DFT results

the gas-phase dissociation RuOCl4 → RuOCl3 + Cl by ωB97M-V//ωB97X-D3(BJ) (remark: not checked against measurements) => BDE at 0 K 1.39 eV